First-principles data

[PBE+D3(BJ)] Al3AsSb2 [Imm2, #44], (010) surface, 19.1 Å thick film: E_vac − E_CBM = 4.22 eV
[r2SCAN] TiO2, (110) surface slab, thickness: approx. 10 Å: E_vac − E_CBM = 6.00 eV
[LDA] GeBi2Te4, nanosheet: E_vac − E_CBM = 4.45 eV
[PBE] rutile MgF2 [P4_2/mnm, #136], (101) surface, 5.2 Å thick film: E_vac − E_CBM = 2.50 eV
[RPBE] hexagonal-diamond Ge, (0001) surface, H-capped slab of thickness 10.0 Å: E_vac − E_CBM = 3.75 eV
[PBE] Y2ScInN4 [I4/mmm, #139], (100) surface, 4.8 Å thick film: E_vac − E_CBM = 2.83 eV
[RPBE] diamond cubic Si, (111) surface, H-capped slab of thickness 12.6 Å: E_vac − E_CBM = 3.66 eV
[PBE+D3(BJ)] Al2TeSe [R3m], sheet, 2 layers (remark: doubtful): E_vac − E_CBM = 3.74 eV
[PBE] ScSb3Se2Te4, neutral Te antisite on the Se site (3-fold site) in a sheet, 20-atom simulation cell (remark: doubtful): E_vac − E_CBM = 3.99 eV
[PBEsol] InSc2N3 [Immm, #71], (010) surface, 9.1 Å thick film: E_vac − E_CBM = 3.00 eV
[PBE] tetragonal ZrO2, (100) surface, 9.0 Å thick film: E_vac − E_CBM = 2.23 eV; vs experiment: ZrO2 (phase not stated): electron affinity 2.5 eV
[PBEsol+D3(BJ)] GaAl2As2P [P3m1, #156], (11-20) surface, 7.9 Å thick film: E_vac − E_CBM = 4.23 eV